## isolated titanium adatom on the (111) surface of iridium subjected to 3% tensile biaxial strain
transition-state theory on PBEsol with r²SCAN+rVV10's prefactor results
remark: not checked against measurements
surface-diffusion hop rate per path, lowest-barrier direction, 25 °C: 79000 s⁻¹
surface-diffusion hop rate per path, lowest-barrier direction, 100 °C: 2.7e+06 s⁻¹
surface-diffusion hop rate per path, lowest-barrier direction, 250 °C: 1.6e+08 s⁻¹
surface-diffusion hop rate per path, lowest-barrier direction, 400 °C: 1.5e+09 s⁻¹

## a single Mn adatom on Rh(111) under 3% of biaxial tension
transition-state theory on r²SCAN+rVV10 with PBEsol's prefactor results
remark: not checked against measurements; the slab's magnetism may be an artefact
surface-diffusion hop rate per path, lowest-barrier direction, 25 °C: 1.7e+10 s⁻¹
surface-diffusion hop rate per path, lowest-barrier direction, 100 °C: 4.6e+10 s⁻¹

## single Co adatom on Ta(110) with Zr in a quarter of its top layer
transition-state theory on PBEsol with r²SCAN+rVV10's prefactor results
remark: not checked against measurements; functionals disagree on its spin; the added element's arrangement is assumed
surface-diffusion hop rate per path, lowest-barrier direction, 25 °C: 1.9e-06 s⁻¹
surface-diffusion hop rate per path, lowest-barrier direction, 100 °C: 0.0093 s⁻¹
surface-diffusion hop rate per path, lowest-barrier direction, 250 °C: 150 s⁻¹
surface-diffusion hop rate per path, lowest-barrier direction, 400 °C: 32000 s⁻¹

## single rhodium atom on the (110) face of niobium
transition-state theory on r²SCAN+rVV10 results
remark: this method missed its lab check on barriers
surface-diffusion hop rate per path, lowest-barrier direction, 25 °C: 7500 s⁻¹
surface-diffusion hop rate per path, lowest-barrier direction, 100 °C: 350000 s⁻¹
surface-diffusion hop rate per path, lowest-barrier direction, 250 °C: 2.7e+07 s⁻¹
surface-diffusion hop rate per path, lowest-barrier direction, 400 °C: 3.1e+08 s⁻¹